Simulation summary

According to DFT (r2SCAN), Tl2ThF6 (P-62m, hexagonal) has an effective mass of electrons of 0.59 m_0.